Calculated properties

Compound, Case, Theory, Remark, Vacuum work function [eV]
VS2 (vanadium(IV) sulfide), 2D sheet, DFT (LDA), doubtful, 6.22
SnSiCS, "sheet, two layers, turned 180°, Sn over S", PBE+D3(BJ), doubtful, 3.51
TiTe2 (titanium(IV) telluride), "2D sheet, untwisted bilayer, Te over a subsurface Te site of the other layer", DFT (LDA), -, 5.08
PtTe2 (platinum ditelluride), "2D sheet, bilayer, 180° twist, Te on top of Pt", PBE+D3(BJ), -, 4.24
C, sheet, rev-vdW-DF2, doubtful, 4.40
NbSe2 (niobium(IV) selenide), "2D sheet, bilayer, one layer rotated by 180°, Se at the hollow site", PBE+D3(BJ), -, 5.56
TaS2 (tantalum(IV) sulfide), 2D sheet, rSCAN, -, 6.09
GeSe2 (germanium(IV) selenide), "2D sheet, two monolayers stacked with a 180° twist, selenium above selenium", PBE+D3(BJ), -, 5.51
GeSb2S4, "sheet, two layers, turned 180°, S over S", rev-vdW-DF2, doubtful, 6.20
NbOS, "2D sheet, two stacked monolayers, same orientation, oxygen over hollow sites", DFT-PBE, doubtful, 6.02
TaSTe, "2D sheet, two monolayers stacked with a 180° twist, sulfur above sulfur", DFT-PBEsol, doubtful, 4.28
TaSe2 (tantalum(IV) selenide), "2D sheet, two stacked monolayers, same orientation, selenium over hollow sites", PBE+D3(BJ), -, 5.39
BeSiCS, "2D sheet, two monolayers stacked with a 180° twist, sulfur above sulfur", PBEsol+D3(BJ), doubtful, 4.62
TaSSe, "2D sheet, two stacked monolayers, same orientation, selenium over hollow sites", rev-vdW-DF2, doubtful, 5.84
CrPCl, "2D sheet, parallel-stacked bilayer, P on top of Cl", vdW-DF-C09, doubtful, 6.31
CoTe2 (cobalt ditelluride), "2D sheet, two monolayers stacked with a 180° twist, tellurium above tellurium", PW91, -, 4.83